First-principles data

DFT-LDA run on TiRh3Au5 in #44 (remark: doubtful: it includes the strain energy of another functional's geometry) finished: enthalpy of mixing ΔH_mix from the I4/mmm end members TiRh8 and TiAu8 = 22.23 meV atom⁻¹